First-principles data

Be4PoSe3 [Pm] by r2SCAN+rVV10 -> volume 19 Å³ per atom
Mg9HgAl4Se16 [C2, No. 5] by DFT-r2SCAN -> volume 26 Å³ per atom
Pd2CuAl3 [P-3m1] by DFT-r2SCAN -> volume 14 Å³ per atom
Ca4Sn3Te7 [I4/mmm, No. 139] by r2SCAN+rVV10 -> volume 32 Å³ per atom
In3SbAsP [Cm, No. 8] by r2SCAN+rVV10 -> volume 29 Å³ per atom
half-Heusler HfPtGe by DFT-r2SCAN -> volume 19 Å³ per atom
luzonite-type In3GaAs4 [P-43m, No. 215] by r2SCAN+rVV10 -> volume 27 Å³ per atom
HfZr2Al12C12 [P-31m] by DFT-r2SCAN -> volume 12 Å³ per atom
Re5Al8 [I4/m, No. 87] by DFT-r2SCAN -> volume 14 Å³ per atom
PbHf2GeO8 [I-42m, No. 121] by DFT-r2SCAN -> volume 11 Å³ per atom
Sc28InAs24Te8 [P-3m1, No. 164], without spin polarization by r2SCAN+rVV10 -> volume 22 Å³ per atom
Cu4Te5Se [Pmmn, No. 59] by r2SCAN+rVV10 -> volume 24 Å³ per atom
NaCaGd2AlTiO8 [P-421m, No. 113] by DFT-r2SCAN -> volume 12 Å³ per atom
NbCu4In5 [P4/mmm, No. 123] by DFT-r2SCAN -> volume 18 Å³ per atom
Sr2Pd12P7 [P-3, No. 147] by DFT-r2SCAN -> volume 16 Å³ per atom
Mg4TeSe3 [Pmn21] by r2SCAN+rVV10 -> volume 28 Å³ per atom